Simulation summary

compound & symmetry & theory & remark & V/N [Å³/atom] \\
\hline
ordered Sn0.5Ge0.5O2 & Cmmm, no. 65 & DFT-HSE06 & - & 10.6 \\
ordered In0.5Ga0.5P0.5As0.5 & P222_1, no. 17 & DFT-r2SCAN & - & 24.2 \\
SrCa2Zn3 & P4/mmm, no. 123 & r²SCAN+rVV10 & - & 25.5 \\
K2BC3N3 & Fdd2, no. 43 & DFT-PBEsol & - & 17.6 \\
TaTiW4Re8 & Amm2, no. 38 & DFT-r2SCAN & - & 15.4 \\
ordered Ga0.5Al1.5NAs & Cmm2, no. 35 & DFT-PBEsol & - & 15.8 \\
ordered MgSc2Sn1.5Si0.5 & Amm2, no. 38 & DFT-PBEsol & - & 21.5 \\
Fr2Ag4Cu2Te3S & Cm & PET-MAD-S 1.6 (machine-learned potential) & doubtful: it relaxed to a cell whose proportions differ from the given one's by over 8% & 36.2 \\